{"compound": "HfTaPt10", "space_group": "C2/m", "method": "r²SCAN", "average volume per atom [Å³ per atom]": 16}
{"compound": "HfGe", "space_group": "Pnma", "method": "WC", "N(E) within ~0.4 eV of EF [states/eV per atom]": 0.274}